When an O atom (in F4HOW; bonded to H and W, and to Ga of the surface) of the adsorbed product of the step O-WF5* + H2O → O-WF4(OH)* + HF (earlier: WF6 binds at O-H and loses F as HF) on OH-terminated amorphous InGaZnO4 (6.9 OH nm⁻²) (θ = 0.86 nm⁻²) is calculated with HSE06 ΔSCF on r²SCAN+rVV10 geometries (remark: its lab check passed, but had no case like this; one small patch, and a learned potential made the glass; the surface is metastable, as it has a lower form; the product may have lower forms), the core-level O 1s binding energy (from the vacuum level of the adsorbate-free surface, calibrated to one measured line) is 537.82 eV and the core-level O 1s binding-energy shift (relative to the substrate's own line) is 3.28 eV. We ran LDA on a nanosheet of InSe with 3 quadruple layers arranged as AbbA BccB CaaC (stacking written from the bottom layer up, anion sites capitalized, field-effect doping with two symmetric gates, 300 K electronic temperature, no relaxation upon doping, top vacuum referenced to bottom vacuum, both extrapolated to the midpoint between the two surface atomic planes) (remark: the same calculation in r2SCAN+rVV10 missed its lab check) and found that its electrostatic potential step with 3×10¹³ holes per cm² is -23.0 mV, its electrostatic potential step with 1×10¹³ holes per cm² is -24.7 mV, its electrostatic potential step with 0.3×10¹³ holes per cm² is -25.5 mV, its electrostatic potential step with no carriers is -25.8 mV, its electrostatic potential step with 0.3×10¹³ electrons per cm² is -28.2 mV and its electrostatic potential step with 1×10¹³ electrons per cm² is -32.3 mV. We ran scalar-relativistic CCSD(T) on the isolated neutral Kr–Re diatomic system (lowest-energy state found, with respect to the isolated atoms) (remark: not checked against measurements) and found that its interaction energy (0.6 Å apart) is 1667.9 eV, its interaction energy (0.7 Å apart) is 943.7 eV, its interaction energy (0.8 Å apart) is 568.8 eV, its interaction energy (0.9 Å apart) is 355.1 eV and its interaction energy (1 Å apart) is 225.9 eV. When the gas-phase ion-pair formation e⁻ + SiMe(OSiH3) → Si(OSiH3)⁺ + CH3⁻ + e⁻ is calculated with r²SCAN-D4//ωB97X-D3(BJ) (remark: not checked against measurements), the thermochemical threshold energy at 0 K is 9.48 eV. We ran rev-vdW-DF2//r²SCAN+rVV10 on the reaction O-H* + NbCl5 → O-NbCl4* + HCl (first ligand exchange) on (101) face of α-cristobalite (SiO2) bearing 4.9 single silanols (≡Si–OH) per square nanometre (A_cell = 1.63 nm²) (remark: r2SCAN+rVV10 missed its lab check on barriers) and found that its activation barrier (from the adsorbed state) is 0.53 eV, its transition-state energy (relative to the separated reactants) is -0.41 eV, its reverse barrier (from an intermediate) is 0.49 eV and its overall barrier (largest rise from any state to a later one, desorption included) is 0.53 eV. When an O atom (of a hydroxyl; neighbours Ga at 1.94 Å (which has 5 O), Ga at 1.97 Å (5 O); H at 0.968 Å; 0.97 Å from the defect) at interstitial H (charge +1; as a hydroxyl; nearest metals Ga at 2.4 Å, Ga at 2.5 Å, Ga at 3.0 Å, Ga at 3.3 Å and Ga at 3.4 Å) in Ga2O3 in the amorphous state (broadening width 1 eV, energies corrected to reproduce the experimental peak in ZnO) is calculated with r²SCAN with a full core hole (remark: not checked against measurements; a learned potential made the glass), the peak cross-section of the O K-edge absorption (the only peak) is 1.65 Mb. We ran HSE06 + a hydrogenic model with r²SCAN's band mass on B incorporated on the Te sublattice in rhombohedral germanium telluride (remark: spin-orbit coupling matters here, and is left out; this method missed its lab check) and found that its transition level above valence band (0/-1) is 0.00 eV, its transition level below conduction band (0/-1) is 0.72 eV, its transition level above valence band (-1/-2) is 0.00 eV, its transition level below conduction band (-1/-2) is 0.72 eV, its transition level above valence band (-2/-3) is 0.00 eV and its transition level below conduction band (-2/-3) is 0.72 eV. We ran r²SCAN+rVV10//rev-vdW-DF2 on the reaction CH3CH(CH2)NC* → CH3C(CH2)NC* + H* on Ni(111) (remark: the same calculation in rev-vdW-DF2 missed its lab check) and found that its activation barrier from the adsorbed reactant is 0.35 eV. When 1L α-In2Se3 (in a form with sixfold metals and the middle anion moved along a lattice vector, on the polar form's lattice) is calculated with r²SCAN+rVV10 (remark: not checked against measurements), the energy relative to the polar form is 11.79 meV per 5-atom cell. When an isolated pair of neutral H and Li atoms (lowest electronic state found, spin-unrestricted) is calculated with scalar-relativistic r²SCAN, the expectation value of S² (0.6 Å apart) is 0.00, the expectation value of S² (0.7 Å apart) is 0.00, the expectation value of S² (0.8 Å apart) is 0.00, the expectation value of S² (0.9 Å apart) is 0.00, the expectation value of S² (1 Å apart) is 0.00 and the expectation value of S² (1.1 Å apart) is 0.00. When an O atom (bonded to 3 In at 2.00 to 2.09 Å) in amorphous In-Zn oxide (In:Zn = 5:1) (defect-free, quenched sample 2) is calculated with HSE06 on r²SCAN geometries (remark: such values missed their lab check; a learned potential made the glass), the quadrupole coupling C_Q of ¹⁷O is 4.69 MHz. When the elementary step Zn(C2H5)F* + * → ZnF* + C2H5* on W(110) is calculated with harmonic transition-state theory on optB88-vdW//rev-vdW-DF2 (remark: the same calculation in rev-vdW-DF2 missed its lab check on barriers; an adsorbate has partly split; no saddle, as the path falls straight to the products; further bonds break past the saddle), the log10 of the forward rate constant in s⁻¹ (200 °C) is 11.4, the log10 of the forward rate constant in s⁻¹ (300 °C) is 11.3 and the log10 of the forward rate constant in s⁻¹ (400 °C) is 11.2. When an O atom (bonded to 4 In; 2.93 Å from the defect) at interstitial H (charge -1; as a hydroxyl; nearest metals In at 2.6 Å, In at 2.7 Å, In at 2.7 Å, Zn at 2.9 Å and Zn at 3.1 Å) in amorphous indium-zinc oxide (1:1 In:Zn) is calculated with r²SCAN (remark: not checked against measurements; a learned potential made the glass; metals trap two of the electrons, and in HSE06 such forms are almost never as stable as charge +1; includes a lasting rearrangement of the glass; without the cell's charged background, about 0.2 eV higher per unit of positive charge; with the core hole its sign may differ), the initial-state O 1s binding-energy shift (relative to its element's mean in the defect-free film) is -0.02 eV and the initial-state O 1s binding-energy shift (relative to the same atom without the defect) is -0.26 eV. When the gas-phase dissociative ionization e⁻ + Hnacnac → CH3NHCCHC(CH3)NCH3⁺ + CH3 + 2 e⁻ (parent molecule: N,N'-dimethyl-2,4-pentanediimine (enamine)) is calculated with ωB97M-V//ωB97X-D3(BJ), the thermochemical threshold energy at 0 K is 10.08 eV. When the gas-phase dissociation GeOF⁺ → GeO⁺ + F is calculated with ωB97M-V//ωB97X-D3(BJ) (remark: not checked against measurements), the dissociation energy at 0 K is 2.93 eV. We ran HSE06 on interstitial Ta in monoclinic HfO2 (P21/c) (net spin 1 μB at charge -2 and 0 μB at charge -3) (remark: one charge is never the lowest (negative U)) and found that its mass-weighted displacement ΔQ between the charge states (-2/-3) is 5.75 amu^½ Å and its largest displacement of an atom between the charge states (-2/-3) is 0.35 Å. We ran r²SCAN on scandium trialuminide (Al3Sc) (Pm-3m) (L12 structure, in shear on (111) along [1-10], other stresses relaxed) and found that its volume change (at 1.4% shear strain) is 0.0 %, its volume change (at 3.5% shear strain) is 0.1 %, its volume change (at 7% shear strain) is 0.3 %, its volume change (at 10.5% shear strain) is 0.8 %, its volume change (at 14% shear strain) is 1.4 % and its volume change (at 17.5% shear strain) is 2.1 %. When wurtzite-structure Al0.83Sc0.17N with 16.7% of its cation sites occupied by Gd (cell relaxed to zero stress, single Al32Sc8Gd8N48 SQS, all units switched together via the layered hexagonal phase) is calculated with PBEsol (remark: not checked against measurements), the switching barrier is 134.0 meV per formula unit and the energy of the reversed state relative to the start, with the dopants left in place is -11.8 meV per formula unit. When a Zn atom (neighbours O at 1.88, 1.93, 2.01 and 2.03 Å; nearest metal Zn at 3.03 Å; 2.42 Å from the defect) at interstitial H (charge +1; as a hydroxyl; nearest metals Ga at 2.4 Å, Zn at 2.4 Å, Zn at 2.6 Å, Ga at 3.2 Å and Zn at 3.4 Å) in In-Ga-Zn oxide (amorphous, 1:3:6 metal atomic ratio) is calculated with HSE06 ΔSCF on r²SCAN geometries (remark: not checked against measurements; a learned potential made the glass; without the cell's charged background, about 0.2 eV higher per unit of positive charge), the core-level Zn 2p binding-energy shift (relative to its element's mean in the defect-free film) is 0.20 eV. We ran r²SCAN+rVV10 on an unsupported 6-cation-layer (001) slab cleaved from ferroelectric o-ZrO2 (Pca21) (polar axis c, with 1 × (O added as a peroxide) on each face per 27 Å² cell, faces named by its polarization as cut) (remark: not checked against measurements; the film left that phase as it relaxed, and what it became depends on the search) and found that its mean bond length of O bound to 2 cations (at the polarization's positive face) is 2.03 Å, its mean Bader charge of O bound to 2 cations (at the polarization's positive face) is -1.25 e, its mean bond length of O bound to 3 cations (at the polarization's positive face) is 2.07 Å, its mean Bader charge of O bound to 3 cations (at the polarization's positive face) is -1.28 e, its mean bond length of O bound to 4 cations (at the polarization's positive face) is 2.25 Å and its mean Bader charge of O bound to 4 cations (at the polarization's positive face) is -1.36 e. We ran RPBE ΔSCF on r²SCAN+rVV10 geometries on a C atom (bonded to H, N and C, and to Mo of the surface; one of 2 alike) of intact adsorbed imidazole on bare Mo(110) (coverage 0.89 per nm²) (remark: not checked against measurements) and found that its core-level C 1s binding-energy shift (relative to C bonded to H, C and N in gaseous imidazole, 1.37 and 1.37 Å from its heavy neighbours, after adding the adsorbate-free surface's work function) is -1.61 eV. When a Zn atom (bonded to 4 O; 3.44 Å from the defect) at interstitial H (charge +1; as a hydroxyl; nearest metals In at 2.6 Å, In at 2.6 Å, In at 2.7 Å, In at 3.1 Å and In at 3.3 Å) in In-Ga-Zn oxide (amorphous, 3:1:2 metal atomic ratio) is calculated with r²SCAN (remark: such values missed their lab check; a learned potential made the glass), the quadrupole coupling C_Q of ⁶⁷Zn is 18.1 MHz and the field-gradient asymmetry η is 0.21. When L12 GaPt3 (Pm-3m) (r²SCAN geometry) is calculated with PBEsol + Boltzmann transport with a constant mean free path (remark: not checked against measurements; the lattice has imaginary phonons at 295 K in one or more functionals), the transverse orbital magnetoresistance Δρ/ρ (averaged over three axes, with field times mean free path at 100 T nm) is 1.0 %, the transverse orbital magnetoresistance Δρ/ρ (averaged over three axes, with field times mean free path at 1000 T nm) is 31 %, the longitudinal orbital magnetoresistance Δρ/ρ (averaged over three axes, with field times mean free path at 100 T nm) is 0.87 % and the longitudinal orbital magnetoresistance Δρ/ρ (averaged over three axes, with field times mean free path at 1000 T nm) is 26 %. We ran PBEsol (partly with r²SCAN force constants) + T-matrix and Boltzmann transport on Cr on Si's site in zinc-blende GeSi (F-43m) (ordered model, neutral, 2 unpaired electrons, 1e20 defects/cm³) (remark: the same calculation in r2SCAN missed its lab check; leaves out scattering by the defect's spin or reorientation; from a small supercell, whose images affect the defect strongly; the real, disordered material conducts heat much less well) and found that its lattice thermal conductivity at 300 K (free paths limited by boundaries to 20 nm) is 6.99 W/(m K), its lattice thermal conductivity at 300 K (free paths limited by boundaries to 100 nm) is 13.7 W/(m K) and its lattice thermal conductivity at 300 K (free paths limited by boundaries to 1000 nm) is 24.6 W/(m K). When the gas-phase dissociative ionization e⁻ + GeMe(SiH3) → Ge(SiH3)⁺ + CH3 + 2 e⁻ is calculated with PBE0-D3(BJ)//ωB97X-D3(BJ) (remark: not checked against measurements), the thermochemical threshold energy at 0 K is 10.16 eV. When NH2 on the bare iridium (111) surface (molecular adsorption, coverage 0.98 nm⁻²) is calculated with r²SCAN+rVV10, the shortest bond from adsorbate N to surface Ir is 2.08 Å and the largest change in N-H bond length on adsorption is -0.011 Å. When the etch step Cl2(g) → Cl (on its neighbour Si) + Cl (on the site's own Si), with the surface's Si-Si (the named bond) parted (the first reaction of Cl2 near the Si-Si dimer bond of (*Si)2(*SiH)SiH) on (2×1) Si(100) with H on every dimer atom, one each (1.18 nm² slab cell) is calculated with r²SCAN+rVV10 (remark: this method missed its lab check on barriers; another bond may react more easily), the activation barrier (from the adsorbed state) is 0.29 eV, the transition-state energy (relative to the separated reactants) is 0.09 eV, the reverse barrier is 3.58 eV and the overall barrier (largest rise from any state to a later one) is 0.29 eV. When the gas-phase dissociative ionization e⁻ + MoCl(NH2) → Mo(NH2)⁺ + Cl + 2 e⁻ is calculated with PBE0-D3(BJ)//ωB97X-D3(BJ) (remark: not checked against measurements), the thermochemical threshold energy at 0 K is 11.19 eV. We ran rev-vdW-DF2 on r²SCAN+rVV10 geometries on the reaction Si-O + H2O → Si-OH + H-O of one molecule with one Si-O bond in amorphous Al2SiO5 (at one 1.61 Å bond picked for a low product, with the attacked Si bonded to 4 O, and the leaving O to 1 Si and 1 Al at an angle of 113° to the bond) (remark: not checked against measurements; a learned potential made the glass; other bonds change too; the search is unsure in glasses with a metal) and found that its energy of the molecule beside the bond before it reacts (relative to the free gas and the empty glass) is -1.60 eV. We ran optB88-vdW//r²SCAN+rVV10 on the reaction Hf(NMe2)4 → Hf(NMe2)3* + NMe2* (Hf(NMe2)4 = tetrakis(dimethylamido)hafnium) at a full inhibitor layer of (dimethylamino)dimethyl(octyl)silane (bound by SiMe2(nOct)(NMe2) → SiC12H28N* + ½ H2; 1.3 per nm²) on clean (111) facet of Cu (in-plane cell area 1.48 nm²) (remark: not checked against measurements; the inhibitors move aside, over an unknown barrier) and found that its reaction energy (from the separated reactants to the adsorbed products) is 0.58 eV. When CH3NH2* → CH3* + NH2* on the Si-terminated ZrSi2(021) surface (c < a < b) is calculated with harmonic transition-state theory on RPBE//rev-vdW-DF2, the log10 of the forward rate constant in s⁻¹ (200 °C) is 0.6, the log10 of the forward rate constant in s⁻¹ (300 °C) is 3.0, the log10 of the forward rate constant in s⁻¹ (400 °C) is 4.8, the log10 of the backward rate constant in s⁻¹ (300 °C, per site at unit coverages) is -11.8 and the log10 of the reaction probability per collision from the gas (300 °C) is -10.5. We ran HSE06 on P42/nmc-phase ZrO2 whose cation sites are 3.12% Ta and whose anion sites are 1.56% N (0 GPa, Zr31TaO63N quasirandom supercell, single configuration) (remark: not checked against measurements) and found that its mean optical permittivity is 4.80.